* rhombohedral Ge2Si7C(11-20) surface (No. 160), film thickness 7.5 Å: DFT-r2SCAN surface energy 1.1 J m⁻²
* monoclinic ordered Sc0.625In0.375N (No. 10), neutral vacant indium site (site 2 of 2), 32-site supercell: r2SCAN+D3(BJ)-ATM computed largest energy gap near the Fermi level 1.319 eV, computed E_LUMO − E_HOMO 0.000 eV
* vacancy-ordered double perovskite ZrRb2Cl6 (No. 225), neutral vacant rubidium site, 36-atom cell, chemical potentials of the pure elements: SevenNet-l3i5 (machine-learned potential) defect formation enthalpy ΔH_f 3.5 eV
* tetragonal Pd2NiFe2Mn2 (No. 107): PBEsol+DMFT computed bandgap 0.0 eV
* monoclinic ordered Rb0.2K0.8F (No. 12): r2SCAN+D4 effective mass of electrons 0.53 mₑ
* NiAs-type BaO (P63/mmc), (10-10) surface, 6.5 Å film: SevenNet-0+D3(BJ) (machine-learned potential) surface energy 0.7 J m⁻²
* hexagonal Ga2Pt3Ca (No. 191): DFT-r2SCAN arithmetic mean of the Voigt and Reuss shear moduli 74.01 GPa, polycrystalline Young's modulus (Hill) 190.7 GPa, C11 243.4 GPa, C12 81.12 GPa, C13 104.4 GPa, C33 293.5 GPa
* orthorhombic ordered Cs0.2Rb0.8I(100) surface (No. 71), film thickness 7.8 Å: HISS+SOC (remark: doubtful: it includes the strain energy of another functional's geometry) surface energy 0.2 J m⁻²
* Nb8Ru, (101) film, about 9 Å thick ({310} on the underlying cubic axes): vdW-DF3-opt1 average DOS within approximately ±0.2 eV of the Fermi level 1.025 states/eV per atom
* trigonal HfSTe (No. 156), isolated sheet, 2-layer-thick film: optB86b-vdW average DOS within approximately ±0.2 eV of the Fermi level 0.218 states/eV per atom
* tetragonal GaPt2Zr2Sb (No. 122): HSEsol computed bandgap 1.4 eV
* rhombohedral SnGe4S3Te2 (No. 160): DFT-PBEsol lattice parameter a 3.985 angstrom, lattice parameter c 49.90 angstrom, crystallographic density D_x 5.521 g/cm^3, mean NN distance 2.709 angstrom, minimum interatomic distance 2.600 angstrom
* Ti3MoRh2 (P4/mmm), Mn substituting for Ti (8-fold site), 1 in 12: DFT-r2SCAN average DOS within approximately ±0.4 eV of the Fermi level 0.647 states/eV per atom, spin polarization near E_F 2.26 %, net magnetic moment of the simulation cell (spin only) 5.007 μB, largest local spin magnetic moment μ_spin 4.143 μB
* cubic InPt2Sc(110) surface (No. 225), film thickness 4.6 Å: BLYP (remark: doubtful: it includes the strain energy of another functional's geometry) surface energy 0.7 J m⁻²
* monoclinic Bi3Sc6SbTe2 (No. 5): MACE-MPA-0 (machine-learned potential) enthalpy of formation -0.9 eV atom⁻¹
* fcc Pt, substitutional magnesium, 1-in-27 replacement: DFT-PBEsol substitutional energy -2.4 eV
* tetragonal NiCuTi4 (No. 123): DFT-r2SCAN B_0 142 GPa
* La3Mn2Sb3O14 (R-3m): DFT-PBEsol cell volume per atom 13 A^3/atom
* tetragonal CdCuAgGeSe4 (No. 82), substitutional nickel on the silver site, 1-in-4 replacement: SevenNet-0 (machine-learned potential) substitutional energy 0.4 eV
* hexagonal Y2CS(11-20) surface (No. 194), film thickness 5.5 Å: r2SCAN+rVV10 ionization energy 3.4 eV
* tetragonal Ga3Zn4Ba2Si (No. 115): DFT-r2SCAN average DOS within approximately ±0.4 eV of the Fermi level 0.428 states/eV per atom
* Sn3Si5 (P3m1), Al substituting for Si (site 4 of 5), 5% Al: DFT-r2SCAN lattice parameter a 4.094 angstrom, lattice parameter c 13.90 angstrom, ⟨d_NN⟩ (dopant site, 4-fold coordination) 2.526 angstrom, change in average atomic volume 0.635 %
* triclinic MnBi2Pd3O8 (No. 2): DFT-PBEsol average DOS within approximately ±0.4 eV of the Fermi level 0.219 states/eV per atom, spin polarization near E_F -36.71 %, largest local spin magnetic moment μ_spin 2.372 μB
* tetragonal TaTi2Ge(110) surface (No. 123), film thickness 11.7 Å: DFT-HSE06 work function Φ 4.6 eV
* TiCoCu2 (P4/mmm): DFT-PBEsol computed bandgap 0.0 eV
* monoclinic Al4CuAg2 (No. 8): SevenNet-0 (machine-learned potential) cell volume per atom 16 A^3/atom
* tetragonal AgLuTe2(001) surface (No. 113), film thickness 9.2 Å: DFT-PBEsol electron affinity χ 3.7 eV
* hexagonal SnPd2Ca(10-10) surface (No. 194), film thickness 7.9 Å: DFT-PBEsol work function Φ 3.6 eV
* orthorhombic PtIr5Mo2 (No. 38), substitutional titanium on the molybdenum site (site 2 of 2), 1-in-8 replacement: DFT-HSE06 average DOS within approximately ±0.4 eV of the Fermi level 0.518 states/eV per atom
* tetragonal Ru3NbGe2(110) surface (No. 123), film thickness 6.3 Å: MACE-MPA-0 (machine-learned potential) surface energy 1.6 J m⁻²
* monoclinic Al6AuPd5(001) surface (No. 10), film thickness 6.5 Å: HSEsol average DOS within approximately ±0.2 eV of the Fermi level 0.342 states/eV per atom
* rhombohedral IrLiF6 (No. 148), neutral vacant iridium site, 32-site supercell: r2SCAN+rVV10 average DOS within approximately ±0.4 eV of the Fermi level 0.416 states/eV per atom, spin polarization near E_F -7.27 %, net magnetic moment of the simulation cell (spin only) 2.528 μB, largest local spin magnetic moment μ_spin 1.124 μB